First-principles data

| Crystal | Functional | Remark | Result |
|---|---|---|---|
| a-Ge<sub>0.32</sub>Se<sub>0.29</sub>Te<sub>0.28</sub>Sn<sub>0.11</sub> | r²SCAN+rVV10 | a learned potential made the glass | density 5.25 g/cm³ |
| a-Al<sub>0.85</sub>W<sub>0.15</sub>O<sub>x</sub> | r²SCAN+rVV10 | a learned potential made the glass | density 4.07 g/cm³ |
| amorphous Sb24As21Ge16Se39 | r²SCAN+rVV10 | a learned potential made the glass | density 4.998 g/cm³; Young's modulus 24.000 GPa; mean coordination 2.853; mean bond length 2.555 Å; formation energy -0.069 eV/atom |
| amorphous Hf59Al41 oxide | r²SCAN+rVV10 | a learned potential made the glass | density 7.548 g/cm³; Young's modulus 152.916 GPa; mean coordination of the cations 5.804; mean bond length 2.014 Å; formation energy -3.530 eV/atom |
| amorphous silicon lanthanum oxynitride (Si<sub>0.63</sub>La<sub>0.37</sub>O<sub>1.105</sub>N<sub>0.473</sub>) | r²SCAN+rVV10 | a learned potential made the glass | density 4.33 g/cm³ |
| a-Si<sub>0.53</sub>La<sub>0.31</sub>Al<sub>0.16</sub>O<sub>x</sub> | r²SCAN+rVV10 | a learned potential made the glass | density 3.925 g/cm³; Young's modulus 78.763 GPa; mean coordination of the cations 5.069; mean bond length 2.047 Å; formation energy -3.289 eV/atom |
| amorphous Fe<sub>0.85</sub>B<sub>0.05</sub>Co<sub>0.05</sub>P<sub>0.05</sub> alloy | r2SCAN | a learned potential made the glass; some cells are partly ordered | density 7.45 g/cm³ |
| a-Te<sub>0.65</sub>As<sub>0.28</sub>Se<sub>0.07</sub> | r²SCAN+rVV10 | a learned potential made the glass | density 5.37 g/cm³ |